Simulation summary

self-trapped holes (a peroxide at charge +2) in amorphous Ga-Zn oxide (Ga:Zn = 2:1), mean over sites at the top of the valence band, Fermi level at the conduction band minimum, against the perfect film; DD-PBE0 (remark: a learned potential made the glass; not checked against measurements, and a related check on crystals missed); ΔE<sub>f</sub> (charge +2): 6.00 eV
hafnium nitride in No. 225, palladium at the hafnium position (Pd<sub>Hf</sub>); r2SCAN; Bader charge on Pd: 0.02 e; Pd site moment, m(Pd): 0 μB; V<sub>rel</sub>: 3.7 Å3; closest Pd-N contact: 2.13 Å; closest Pd-Hf contact: 2.67 Å
third intermediate of the wet etch of Si₃N₄ by aqueous H<sub>2</sub>F<sub>3</sub>⁻, for cleavage of the Si-N bond of the cluster Si(NH<sub>2</sub>)<sub>2</sub>(OH)-N(SiH<sub>3</sub>)<sub>2</sub>, 3 further explicit waters, etchant at 1 mol/L, associative path; at this point: adduct; B3LYP-D4/C-PCM; Si–N distance to the leaving group: 1.823 Å
Sn–O bond cleavage in Sn(OH)<sub>3</sub>-OSn(OH)<sub>3</sub> (a cluster model of SnO<sub>2</sub>) by F⁻ in aqueous solution, no further explicit waters, etchant at 1 mol/L, an alternative to the lowest path found, a path on which the metal first binds the new group; r2SCAN-D4/SMD//B3LYP-D4 (remark: this method missed its lab check; the metal has fewer neighbors than in many solids, so may react far more easily than its film; the metal may hold too few waters; with so few waters the barrier may be far off; ωB97M-V's barriers on metals are below measured ones; forms with a further bridge, which can be much lower, were left out); Gibbs free energy barrier at 25 °C (largest rise from the reactants or any preceding minimum): 103.1 kJ mol⁻¹
[Bi(C<sub>6</sub>H<sub>4</sub>O<sub>7</sub>)(H<sub>2</sub>O)<sub>3</sub>]⁻ in aqueous solution, distorted pentagonal pyramidal, singlet, ligand bound by 1 alcohol O and 2 carboxyl O; ligand, in any protonation state: citrate; B3LYP-D4/C-PCM with no outer waters; harmonic wavenumber of the highest-frequency mode: 3820 cm-1
Pd2In in Pnma, averaged over orientations, single crystal with fully diffuse surfaces; RPBE + a Boltzmann size-effect model (remark: not checked against measurements; its bulk resistivity comes from a calculation that missed its lab check); line resistivity at 295 K (5 nm CD, aspect ratio 1): 50.7 μΩ-cm; line resistivity at 295 K (10 nm CD, aspect ratio 1): 33.5 μΩ-cm; line resistivity at 295 K (20 nm CD, aspect ratio 1): 24.7 μΩ-cm; line resistivity at 295 K (50 nm CD, aspect ratio 1): 19.4 μΩ-cm
uncovered (110) face of molybdenum, band of the bend of CH bonded to two C and Mo (mixed with the C-C stretch of CH bonded to two C and Mo; the highest in wavenumber of 6 such; one mode per cell) at the reacting site after the step aniline → NHPh* + H* (aniline dissociates at a bond to H), 1.1 nm² cell; rev-vdW-DF2 (remark: such values missed their lab check in r2SCAN+rVV10; the product may have lower forms); band position (harmonic approximation): 1338 cm-1
SiMe3(NMe2) adsorbed on GaN(10-10), with one NH2 on each top Ga and one H on each top N, coverage 1.01 per nm², intact; r2SCAN+rVV10; min. d(H···N), H-bond with surface N-H as the donor: 2.25 Å
freestanding ZrO<sub>2</sub> membrane with (001) faces and 6 cation layers, derived from the antipolar orthorhombic Pbca polymorph, indexed on a 10.1 × 5.3 × 5.1 Å cell, bare, doped with 2 Y for Zr and 1 O vacancy per 53 Å² cell, dopants in the middle layers; PBEsol on r2SCAN+rVV10 geometries (remark: not checked against measurements; the doped film is only metastable; includes a rearrangement of a face); E<sub>sol</sub> vs. Y<sub>2</sub>O<sub>3</sub> (bixbyite, consumed) and ZrO<sub>2</sub> (monoclinic, released): 0.260 eV per Y; unsigned change in vacuum-level step relative to the undoped film: 0.38 eV
(100) surface of β-ZrF<sub>4</sub> with one ZrF<sub>4</sub> unit added, reaction Zr* + 4 F* + 4 HCOOH(g) → Zr(HCOO)4(g) + 4 HF(g) at the added Zr atom (originally bonded to 6 F), 1.54 nm² cell; r2SCAN+rVV10 (remark: this method missed its lab check on which materials etch); energy change of the overall reaction per etched atom: 2.77 eV
a-In-Ga-O (cation ratio In:Ga = 1:2), O atom (bonded to 1 In and 2 Ga at 1.87 to 2.22 Å), defect-free, quenched sample 3; r2SCAN (remark: such values missed their lab check; a learned potential made the glass); ¹⁷O quadrupolar coupling constant C_Q: 4.08 MHz; quadrupolar asymmetry: 0.33
a-In-Ga-O (cation ratio In:Ga = 2:1), O atom (bonded to 3 In and 1 Ga; 2.63 Å from the defect) at interstitial H (charge -1; as H on metal; nearest metals Ga at 1.7 Å, In at 2.2 Å, In at 2.8 Å, Ga at 2.9 Å and Ga at 3.1 Å); r2SCAN (remark: not checked against measurements; a learned potential made the glass; the structure isn't a minimum in HSE06; usually not the lowest form at this charge; without the cell's charged background, about 0.2 eV higher per unit of positive charge; with the core hole its sign may differ); O 1s binding energy shift in the initial-state approximation, relative to the O mean in the pristine film: -0.22 eV; initial-state ΔBE(O 1s) vs. the same atom without the defect: -0.10 eV
N out-diffusion at the Ru(10-10) surface, the most weakly bound atom of an adsorbed layer of 10.1 N atoms/nm² (7 per cell), with the others left on the surface, from its most stable site 2.15 to 4.3 Å deep to that up to 2.15 Å deep; r2SCAN+rVV10 on rescaled rev-vdW-DF2 geometries (remark: not checked against measurements; the saddle leads to a state with another adatom moved); overall activation energy (no ZPE): 1.11 eV
initially bare Si(100), with buckled dimers (p(2×2)), after adsorbing 6.8 I per nm², 1.18 nm² cell; r2SCAN+rVV10 (remark: this method missed its lab check on level shifts); surface-modification-induced change in vacuum level relative to the electrostatic potential at the slab center: 0.09 eV
Ga7AlAs8 in F-43m, Ru on Ga's site, an ordered alloy, on the 4a site with 4 As neighbours at a mean 2.46 Å; DD-RSH-CAM; nearest-neighbor Ru-As distance (charge state +1): 2.35 Å; off-center displacement of Ru (charge state +1): 0.06 Å; nearest-neighbor Ru-As distance (charge state 0): 2.36 Å; off-center displacement of Ru (charge state 0): 0.03 Å; nearest-neighbor Ru-As distance (charge state -1): 2.35 Å; off-center displacement of Ru (charge state -1): 0.19 Å
an O vacancy holding one H in amorphous In-Sn oxide (In:Sn = 9:1), mean over sites; r2SCAN + transition-state theory (remark: a learned potential made the glass; not checked against measurements; in r2SCAN it would probably ionise first at most sites); log10(k/s⁻¹) for the lowest-barrier M–H → hydroxyl conversion at 100 °C, q = +1: -2.9; log10(k/s⁻¹) for the lowest-barrier M–H → hydroxyl conversion at 250 °C, q = +1: 1.6; log10(k/s⁻¹) for the lowest-barrier M–H → hydroxyl conversion at 400 °C, q = +1: 4.2